DFT results

spin-polarised G0W0 from HSE06 predicts that VB₂O₄ (C2/c) has an energy of the lowest unoccupied d state relative to the CBM (G0W0 on HSE06) of 0.00 eV.
spin-polarised G0W0 from HSE06 gives MgFeCr4O8 (F-43m) an energy of the lowest unoccupied d state relative to the CBM (G0W0 on HSE06) of 0.00 eV.
spin-polarised G0W0 from HSE06 gives TiScO₃ (R-3) an energy of the lowest unoccupied d state relative to the CBM (G0W0 on HSE06) of 0.00 eV.
spin-polarised G0W0 from HSE06 gives 9R-MnBaO₃ (R-3m) an energy of the lowest unoccupied d state relative to the CBM (G0W0 on HSE06) of 0.00 eV.
spin-polarised G0W0 from HSE06 gives Mn3O4 (I41/amd) an energy of the lowest unoccupied d state relative to the CBM (G0W0 on HSE06) of 0.00 eV.
spin-polarised G0W0 from HSE06 gives NiAsO₃ (P1) an energy of the lowest unoccupied d state relative to the CBM (G0W0 on HSE06) of 0.00 eV.
spin-polarised G0W0 from HSE06 gives NiMg₃O₄ (Pm-3m) an energy of the lowest unoccupied d state relative to the CBM (G0W0 on HSE06) of 0.00 eV.
spin-polarised G0W0 from HSE06 gives Fe₉O₁₀ (P-1) (start: HSE06) an energy of the lowest unoccupied d state relative to the CBM (G0W0 on HSE06) of 0.00 eV.
spin-polarised G0W0 from HSE06 gives ZnNi9O10 (P-1) an energy of the lowest unoccupied d state relative to the CBM (G0W0 on HSE06) of 0.79 eV.
spin-polarised G0W0 from HSE06 gives Sr2CuTeO6 (I4/m) an energy of the lowest unoccupied d state relative to the CBM (G0W0 on HSE06) of 0.00 eV.
spin-polarised G0W0 from HSE06 gives Ni₂CdO₄ (I4₁/amd) an energy of the lowest unoccupied d state relative to the CBM (G0W0 on HSE06) of 0.00 eV.